* (101) surface of α-cristobalite SiO₂ with 4.9 Q³ silanols per nm², reaction O-H* + Si(OMe)4 + NH3 → O-Si(OMe)3* + MeOH + NH3 (first ligand exchange), A_cell = 1.63 nm²: rev-vdW-DF2//r2SCAN+rVV10 (remark: r2SCAN+rVV10 missed its lab check on barriers; a lower path may exist) activation energy from the adsorbed state 0.62 eV, ETS relative to the separated reactants -1.03 eV, reverse activation energy relative to the adsorbed products 0.60 eV, overall activation energy (maximum energy increase from any state to any later state, including desorption) 1.14 eV